First-principles data

CsLaBi2O7 [No. 123]
functional: r2SCAN
enthalpy of formation: -1.72 eV atom⁻¹

ordered Sn0.25Ge0.75Te [No. 12]
functional: PBE
remark: doubtful: it includes the strain energy of another functional's geometry
enthalpy of formation: -0.11 eV atom⁻¹

cubic rubidium germanium iodide
functional: TPSS
enthalpy of formation: -0.91 eV atom⁻¹

In5AlSb6 [Immm]
functional: PET-OMat-S (machine-learned potential)
enthalpy of formation: 0.09 eV atom⁻¹

Ag6FeO4 [No. 186]
functional: PBE+U
enthalpy of formation: -0.42 eV atom⁻¹

Al2InGaS6 [No. 146]
functional: MACE-MPA-0 (machine-learned potential)
enthalpy of formation: -0.73 eV atom⁻¹

Sr2HfZrO6 [No. 25]
functional: PBEsol
enthalpy of formation: -3.39 eV atom⁻¹

YScAlN3 [No. 156]
functional: PBEsol
enthalpy of formation: -1.63 eV atom⁻¹

Bi2VPO8 [No. 82]
functional: PBEsol
enthalpy of formation: -2.02 eV atom⁻¹

BaSrTiNbO6 [No. 216]
functional: r2SCAN
enthalpy of formation: -3.33 eV atom⁻¹

Zn2HgTe3 [No. 44]
functional: PBE
enthalpy of formation: -0.36 eV atom⁻¹

Ca2HfZrO6 [No. 123]
functional: LDA
remark: doubtful: it includes the strain energy of another functional's geometry
enthalpy of formation: -3.65 eV atom⁻¹

Zr3TiS8 [Pmm2]
functional: SCAN
remark: doubtful: it includes the strain energy of another functional's geometry
enthalpy of formation: -1.44 eV atom⁻¹

Ga3BP3Sb [No. 25]
functional: LDA
enthalpy of formation: -0.14 eV atom⁻¹

SnBi2S2Te2 [No. 119]
functional: AM05
enthalpy of formation: -0.15 eV atom⁻¹

GaAl2P3 [No. 36], Cmc21-type order, 33% pairs of dissimilar atoms
functional: PBE
enthalpy of formation: -0.55 eV atom⁻¹

PbSiP2 [No. 156]
functional: PBE+D3
enthalpy of formation: 0.04 eV atom⁻¹

AlCu [R-3m]
functional: PBE+D3
remark: doubtful: it includes the strain energy of another functional's geometry
enthalpy of formation: -0.16 eV atom⁻¹
experiment: AlCu (η2, C2/m): formation enthalpy -0.207 eV/atom

Cs3RbFe2O5 [No. 15]
functional: PBE+U
enthalpy of formation: -1.66 eV atom⁻¹

MoSeTe [No. 187]
functional: PBEsol
remark: doubtful: it includes the strain energy of another functional's geometry
enthalpy of formation: -0.42 eV atom⁻¹

AgNaClBr [No. 156]
functional: PBEsol
enthalpy of formation: -0.99 eV atom⁻¹

SrCaAsI [Pmm2]
functional: rev-vdW-DF2
enthalpy of formation: -1.25 eV atom⁻¹

TaHf2C3 [No. 164]
functional: PBE
enthalpy of formation: -0.91 eV atom⁻¹

NbSi3C4 [No. 156]
functional: r2SCAN
enthalpy of formation: -0.11 eV atom⁻¹